Computed values

With vdW-DF2, we obtain for B20 cobalt monosilicide [P2₁3] a net magnetic moment μ of 0.0 μB per atom.
Calculations on MnSiO3 [P21/c] with PBE+D3 (remark: D3 may have made this false; in its own antiferromagnetic order) yield a net magnetic moment μ of 0.0 μB per atom.
Calculations on TbIG (TbIG) with revTPSS (remark: 4f moments left out) yield a net magnetic moment μ of 0.2 μB per atom. Measurements on it find a saturation moment per atom of 0.91 μB (garnet, 0 K).
Calculations on EuPd2Si2 [I4/mmm] with DFT (PBE) (remark: in its own antiferromagnetic order) yield a net magnetic moment μ of 0.0 μB per atom.